GGA-PBEsol run on Cu2HgHfS4 (I-42m) finished: m_e* = 0.49 m_0
GGA-PBEsol run on SnGe3O8 (Immm), +2.4% [010] uniaxial strain finished: m_e* = 0.20 m_0
GGA-PBE run on TlRbH2 (P4/mmm) finished: m_e* = 0.23 m_0
PBE+D3(BJ) run on Sn4Se3S5 (Cm) finished: m_e* = 0.34 m_0
PBE+D3(BJ) run on W3MoSe8 (Pmm2) (remark: doubtful) finished: m_e* = 0.75 m_0
GGA-PBE run on MgZn4O5 (Cm), biaxially strained by -1.2% in the (100) plane (remark: doubtful: the differences between the cells may be largely numerical noise or rounding) finished: m_e* = 0.19 m_0
r²SCAN run on Y2ZrSiO7 (Cm) finished: m_e* = 0.51 m_0
GGA-PBEsol run on GeSiO4 (P21/c), +0.75% [001] uniaxial strain finished: m_e* = 0.35 m_0
revPBE run on cubic barium metastannate, -1% [001] uniaxial strain finished: m_e* = 0.13 m_0; vs measured: BaSnO3 (Pm-3m): electron mass = 0.4 m_e (film, 298 K, from thermopower versus carrier density, La-doped, thermopower modulation)
GGA-PBEsol run on Sn3GeSi2N8 (Imm2), +1.12% [001]/[010] shear strain finished: m_e* = 0.18 m_0
vdW-DF-C09 run on PbAl2ZrO6 (R32), same cell size and shape as BaAl2ZrO6 finished: m_e* = 1.38 m_0
r²SCAN run on ferroelectric LiTaO3 (R3c) finished: m_e* = 1.09 m_0
r²SCAN run on PbSi7C8 (Pm) finished: m_e* = 0.27 m_0
r²SCAN+rVV10 run on SnSSe (C2/m), +1% [010] uniaxial strain, lateral dimensions fixed finished: m_e* = 0.35 m_0
vdW-DF-cx run on KTlAl2Cl8 (Cmmm) finished: m_e* = 0.59 m_0
GGA-PBE run on Bi2Al4O9 (Pbam) finished: m_e* = 0.59 m_0
LDA run on HfZrSn2O8 (Cmm2) finished: m_e* = 0.43 m_0
PW91 run on AsAlO3 (R3m), at p = 4.5 GPa finished: m_e* = 0.71 m_0
GGA-PBEsol run on MgCdSn2O6 (R3), (0001) biaxial strain, ε_∥ = +2%, ε_⊥ = 0 finished: m_e* = 0.21 m_0
GGA-PBEsol run on 27R-SiC (R3m), -0.8% uniaxial strain along [11-20] finished: m_e* = 0.39 m_0; vs measured: unstrained SiC (6H, P63mc): electron mass = 0.61 m_e
rev-vdW-DF2 run on bromine(III) fluoride (Cmc21), +3% [001] uniaxial strain, lateral dimensions fixed finished: m_e* = 1.47 m_0
PBE+D4 run on Ga3AlPAs3 (R3m), (0001) biaxial strain, ε_∥ = +2%, ε_⊥ = 0 finished: m_e* = 0.05 m_0
GGA-PBEsol run on TiSiC2 (R3m) (remark: doubtful) finished: m_e* = 0.82 m_0
optB88-vdW run on RbLiTa2O6 (Pmm2), +2% [100] uniaxial strain, lateral dimensions fixed finished: m_e* = 0.51 m_0
AM05 run on sodium lanthanum titanate (Amm2) finished: m_e* = 0.86 m_0
GGA-PBE run on CdBeSeTe (P3m1) finished: m_e* = 0.12 m_0
SCC-DFTB (tight binding) run on carbon (Fd-3m), at p = 6 GPa finished: m_e* = 0.37 m_0; vs measured: C (diamond, Fd-3m) at ambient pressure: electron mass = 0.386 m_e (single crystal, conductivity, time-resolved cyclotron resonance)
r²SCAN run on GeSn5N8 (F-43m) finished: m_e* = 0.12 m_0
PBE+D3(BJ) run on AgH4AsO4 (P2/m) finished: m_e* = 0.66 m_0
GFN1-xTB (tight binding) run on B2NP (P-6m2), at p = 6 GPa (remark: doubtful: it relaxed to a cell whose proportions differ from the given one's by over 8%) finished: m_e* = 0.54 m_0
vdW-DF-C09 run on SnPbO2 (Cmc21), (001) biaxial strain, ε_∥ = +4.5%, ε_⊥ = 0 finished: m_e* = 0.26 m_0
GGA-PBE run on Li2GaAlO4 (C2/m), +2% biaxial strain in the (001) plane finished: m_e* = 0.44 m_0